Within LAK on r²SCAN geometries, an O atom (bonded to 1 In, 1 Ga and 2 Zn; 3.23 Å from the defect) at interstitial H (charge -1; as H on metal; nearest metals Zn at 1.8 Å, In at 2.0 Å, In at 2.4 Å, Ga at 2.7 Å and Ga at 2.7 Å) in a-InGaZnO4 model prepared by cooling at 3 K/ps (remark: such values missed their lab check; a learned potential made the glass; usually not the lowest form at this charge) is found to have a ¹⁷O quadrupole coupling constant (C_Q) of 3.35 MHz.

Within r2SCAN, an O atom (bonded to 1 In and 2 Ga; 2.70 Å from the defect) at an O vacancy (charge 0; the missing O was bonded to 3 Ga; nearest metals Ga at 1.5 Å, Ga at 1.6 Å, Ga at 2.2 Å, Ga at 3.5 Å and Ga at 3.9 Å) in amorphous indium gallium oxide with an atomic In:Ga ratio of 1:5 (remark: such values missed their lab check; a learned potential made the glass) is found to have a ¹⁷O quadrupole coupling constant (C_Q) of 5.69 MHz and a quadrupolar asymmetry of 0.57.